We ran r2SCAN+U on Ac3Co2LiO9 in P-3m1 and found that its electron effective mass is 1.40 m_e.
We ran r2SCAN+U+rVV10 on Cl8Fe2KTl in C2/m and found that its electron effective mass is 47.00 m_e.
When KFe3(SO4)2(OH)6 in R-3m is calculated with r2SCAN+U, the electron effective mass is 4.80 m_e.
We ran r2SCAN on Mg3NpO6 in R-3 and found that its electron effective mass is 25.00 m_e.
When Br5CdGa in C2/c is calculated with r2SCAN+rVV10, the electron effective mass is 0.33 m_e.
We ran r2SCAN on green phase BaCuO5Yb2 and found that its electron effective mass is 28.00 m_e.
When Ag5Ba2BiS6 in C2/m is calculated with r2SCAN, the electron effective mass is 0.64 m_e.
When Sr2V2O4(SeO3)3 in P21/c is calculated with r2SCAN, the electron effective mass is 16.00 m_e.
We ran r2SCAN+rVV10 on BiMgPSr2 in Cmc21 and found that its electron effective mass is 0.36 m_e.
When Na2Rb2Te4Zr in C222 is calculated with r2SCAN+rVV10, the electron effective mass is 1.90 m_e.
When TlI-type silver chloride in Cmcm is calculated with r2SCAN, the electron effective mass is 0.28 m_e. Experiment gives AgCl (Fm-3m) an electron mass of 0.43 m_e (polaron mass, cyclotron resonance).
When Sr2LaAgSe4 in P2/m is calculated with r2SCAN+rVV10, the electron effective mass is 0.52 m_e.
When AgBr6Nb in R-3 is calculated with r2SCAN+rVV10, the electron effective mass is 1.40 m_e.
We ran r2SCAN on Ba3MgNbO9Ta in P3m1 and found that its electron effective mass is 1.10 m_e.
We ran r2SCAN+rVV10 on C2H8Br3CuNO in P-1 and found that its electron effective mass is 39.00 m_e.
We ran r2SCAN+U on Br8CeKPb2 in P2/m and found that its electron effective mass is 25.00 m_e.
We ran r2SCAN+U on ZnMnF5 in C2/c and found that its electron effective mass is 2.80 m_e.
We ran r2SCAN+rVV10 on Cl4INaPb2 in C2/m and found that its electron effective mass is 0.59 m_e.
When B2FeLi2MnO6 in Cc is calculated with r2SCAN+U, the electron effective mass is 0.80 m_e.
When Co4MgO8 in C2/m is calculated with r2SCAN+U, the electron effective mass is 8.90 m_e.
We ran r2SCAN+rVV10 on AuBaScSe3 in P21/m and found that its electron effective mass is 0.45 m_e.
We ran r2SCAN+rVV10 on CsGeI6Pr in P312 and found that its electron effective mass is 2.40 m_e.
When Y2HfO5 in C2/c is calculated with r2SCAN, the electron effective mass is 2.30 m_e.
When Tl3Er3ZrSe8 in R-3m is calculated with r2SCAN+rVV10, the electron effective mass is 0.79 m_e.
We ran r2SCAN+rVV10 on Li2BaSnTe4 in I-42m and found that its electron effective mass is 0.34 m_e.
When C13H16O2 in P-1 is calculated with r2SCAN+rVV10, the electron effective mass is 16.00 m_e.
We ran r2SCAN on F6KNaPb in P-31c and found that its electron effective mass is 1.30 m_e.
We ran r2SCAN+rVV10 on Al4La12Mn3Se28 in P1 and found that its electron effective mass is 6.90 m_e.
When Ho2K3NdS6 in C2/m is calculated with r2SCAN+rVV10, the electron effective mass is 0.56 m_e.
We ran r2SCAN+U+rVV10 on Mn3VI8 in R-3m and found that its electron effective mass is 1.40 m_e.
When C18H18ClFeN in P-1 is calculated with r2SCAN+rVV10, the electron effective mass is 14.00 m_e.
When ZnV2Cl6 in C2/m is calculated with r2SCAN+U+rVV10, the electron effective mass is 0.66 m_e.